NbRu [P4/mmm, #123] was studied in DFT-PBE, where its electronic DOS in a window of about ±0.2 eV centered on the Fermi energy equals 1.194 states/eV per atom and its average electron speed at the Fermi level equals 4.536 10⁵ m/s.
Within DFT-PBE, Cu [Fm-3m] (+0.8% biaxial strain in the (001) plane) is found to have an electronic DOS in a window of about ±0.2 eV centered on the Fermi energy of 0.306 states/eV per atom, an average electron speed at the Fermi level of 10.86 10⁵ m/s and an elastic strain energy of 0.740 meV/atom.
Within DFT (LDA), Ge2Si3C3Sn2 [R3m] is found to have an electronic DOS in a window of about ±0.2 eV centered on the Fermi energy of 0.170 states/eV per atom.
Ti4InAl3 [Cmmm, #65] was studied in optB88-vdW, where its electronic DOS in a window of about ±0.2 eV centered on the Fermi energy equals 0.871 states/eV per atom.